Calculated properties

Mn₂Co₃Ni₃ (P4mm, No. 99), point defect Nᵢ⁰, 32-atom cell, from the pure elements | PBEsol | defect formation energy: -0.17 eV
Pb₃Ga₃Ge₂SbO₁₄ (P321, No. 150), point defect V(Ga)⁰, 46-atom cell, from the pure elements | LDA (remark: doubtful: it includes the strain energy of another functional's geometry) | defect formation energy: 9.24 eV
Ni₂GaO₄ (I4₁/amd, No. 141), point defect Co(Ni), 1 in 8 | AM05 (remark: doubtful: it includes the strain energy of another functional's geometry) | substitution energy: -0.72 eV
Sr₃LaFe₄O₁₂ (Im-3m, No. 229), point defect V(Sr)⁰, 40-atom cell | PBEsol+DMFT | largest lasting moment of a d shell in the paramagnet: 3.720 μB | largest instantaneous moment of a d shell: 3.886 μB
CdAlCl₄ (P-1, No. 2), isolated sheet, 2 layers | rev-vdW-DF2 | calculated smallest direct gap: 3.197 eV
Ti₂Pt₃Zn₂ (R-3m, No. 166) | SevenNet-0 (machine-learned potential) | lowest optical phonon at the zone centre (negative if imaginary): 45.88 cm⁻¹
BaIr₂Sn₂ (P4/nmm, No. 129) | optB88-vdW | density of states within about 0.2 eV of the Fermi level: 0.603 states/eV per atom
NaTmS₂ (R-3m, No. 166) | r2SCAN | largest spin moment on one atom: 1.896 μB
Ca3Ag3As2P (P-62m) | PBEsol | volume: 20.1 Å³/atom
ZrRhPdAu (Pmmm, No. 47) | r2SCAN | lattice constant a: 3.832 Å | lattice constant b: 4.014 Å | lattice constant c: 4.233 Å
Ru9Ir5 (P3m1), Co substituting for Ru (site 4 of 9), 11.1% Co | HSE06 | density of states within about 0.4 eV of the Fermi level: 0.672 states/eV per atom | spin polarisation near the Fermi level: -2.66 % | largest spin moment on one atom: 2.345 μB
Ca₃ZrTa₃N₈ (R-3m, No. 166), point defect V(Ta)⁰, 30-atom cell | r2SCAN+SOC | density of states within about 0.4 eV of the Fermi level: 0.305 states/eV per atom
Ti₂NbRu₆Al₃ (P-3m1, No. 164), point defect Al(Ru)⁰ (next to 4 Al, 1 Nb and 3 Ti), 36-atom cell | PBEsol | density of states within about 0.4 eV of the Fermi level: 0.480 states/eV per atom
ordered K₁.₅Na₀.₅O (P-3m1, No. 164) | B3PW91 | volume: 29.9 Å³/atom
(0 1 0) Mn₂ZrWO₈ surface (Cmmm, No. 65), 10.5 Å film | HSEsol (remark: not the ground state) | ionization energy: 7.68 eV
Ag₇Te₃Se (Cm, No. 8), point defect V(Ag)⁰ (site 5 of 5), 33-atom cell | r2SCAN | density of states within about 0.4 eV of the Fermi level: 0.430 states/eV per atom